## gaseous ZnMe(SiMe3), name: methyl(trimethylsilyl)zinc
ωB97M-V//ωB97X-D3(BJ) results
remark: not checked against measurements; the ion is at best metastable
electron affinity (adiabatic): -0.31 eV
vertical detachment energy of the anion: 0.21 eV

## amorphous HfO2 between Ru(0001) electrodes, Hf atom (bonded to 6 O at 2.01 to 2.36 Å and 1 Ru at 2.86 Å; 2.7 Å into the amorphous HfO2 from the electrode's outer plane) in a stack
LAK ΔSCF on r2SCAN geometries results
remark: atoms' shifts narrowly missed their lab check; one small model of the interface; the stack has a lower, rebuilt form; the oxide's binding energies are probably too high
shift in Hf 4f core-electron binding energy (CEBE) on going from HfF4 gas (vacuum-level zero) to the solid (Fermi-level zero): -9.14 eV